First-principles data

Au2SnBr6 (Fddd); DFT (r2SCAN); electronic dielectric constant: 4.38